DFT results

perovskite polymorph of BaZrO3, pseudomorphic (111) layer, equibiaxial strain +2%, crystal symmetry R-3c, pseudocubic axis convention a ≤ b ≤ c / r2SCAN+rVV10 (remark: this method missed its lab check; r2SCAN+rVV10 missed a lab check of how strain shifts anatase's soft mode) / ratio of the soft-mode dielectric strength to the ionic permittivity along b 0.44 / proportion of the ionic dielectric response along c arising from the soft phonon 0.44